Simulation summary

| formula | case | theory | remark | stable charge state q at EF = EV (amorphous InGaZn₄O₇) [e] | stable charge state with the Fermi level at the conduction band minimum of a-InGaZn₄O₇ [e] |
|---|---|---|---|---|---|
| O_i near the a-HfO₂/a-InGaZn₄O₇ interface | distance to interface 2 = 0.1 Å, in a-HfO₂, CN(O) = 1 at q = +2, CN(Hf) = 2 and CN(In) = 1 at q = -2 | TASK | one site in one model; shallow levels aren't counted; the defect moves or rebonds away from this site | 2 | -2 |